Computed values

Crystal	Space group	System	Method	Remark	Result
Hf3TiO8	P-1	Cr on Hf's site, site 2i at 0.22 0.79 0.77	r²SCAN with HSE06 band edges	-	number of singly occupied orbitals in the +2 charge state 0.00; number of singly occupied orbitals in the +1 charge state 1; number of singly occupied orbitals in the 0 charge state 2; number of singly occupied orbitals in the -1 charge state 3
BiTiTaO6	P-31c	(0001) surface, ending in half a plane of Bi over 3 O	DFT-r2SCAN	-	γ<sub>surf</sub> 0.5 J m⁻²
InGaZnO<sub>4</sub>	P2/m	V<sub>In</sub>-H<sub>i</sub> pair, alloy with ordered site occupancy	DFT-r2SCAN	the host may rearrange around v_In–H_i(+1); the host may rearrange around v_In–H_i(0)	metastable charge-state transition level (+/0) referenced to the VBM 0.01 eV
orthorhombic Ca<sub>2</sub>Ge	-	(001) facet, outermost layer Ca, subsurface Ge, from the bulk band edges	DFT-HSE06	-	ionization energy 2.6 eV